Ti3SiGe5 [C2]
functional: vdW-DF-cx
density of states within about 0.4 eV of the Fermi level: 0.452 states/eV per atom

(101) AlRu2Sc3 surface [P4/mmm], 6.1 Å film
functional: HISS
calculated band gap: 0.0 eV

(100) PdKH surface [Cmcm], 5.4 Å film
functional: HISS+SOC
remark: doubtful: it includes the strain energy of another functional's geometry
surface energy: 0.3 J/m²

Ag2CuAl2 [Imm2]
functional: DFT-r2SCAN
density of states within about 0.4 eV of the Fermi level: 0.293 states/eV per atom

K2PuCl6 [C2/m], (001) surface, 12.0 Å film
functional: DFT-HSE06
remark: doubtful: it includes the strain energy of another functional's geometry
surface energy: 0.1 J/m²

(101) Hf2Ge surface [I4/mcm], 4.1 Å film
functional: DFT-PBEsol
work function: 3.8 eV

CoNi2Cu [R-3m], (11-20) surface, 6.2 Å film
functional: DFT-HSE06
remark: doubtful: it includes the strain energy of another functional's geometry
surface energy: 1.4 J/m²

TlHCl2 [P21/m], sheet, 1 layer
functional: rVV10
cleavage energy: 0.2 J/m²